Simulation summary

formula	space group	method	result
Sr4MgFe2O6S2	P-4m2	r²SCAN	occupation n_3d per Fe atom 5.9; barycentre of the filled part of the Fe 3d band referenced to the valence band edge E$_{v}$ -3.94 eV; occupation n_2p per O atom 5.2; barycentre of the filled part of the O 2p band referenced to the valence band edge E$_{v}$ -2.85 eV; occupation n_3p per S atom 5.4; barycentre of the filled part of the S 3p band referenced to the valence band edge E$_{v}$ -1.82 eV
triclinic C$_{15}$H$_{16}$N$_{2}$O$_{4}$S	P$\bar{1}$, #2	r2SCAN+rVV10	occupation n_2p per C atom 2.7; barycentre of the filled part of the C 2p band referenced to the valence band edge E$_{v}$ -5.17 eV; occupation n_1s per H atom 0.7; barycentre of the filled part of the H 1s band referenced to the valence band edge E$_{v}$ -5.38 eV; occupation n_2p per O atom 4.4; barycentre of the filled part of the O 2p band referenced to the valence band edge E$_{v}$ -4.02 eV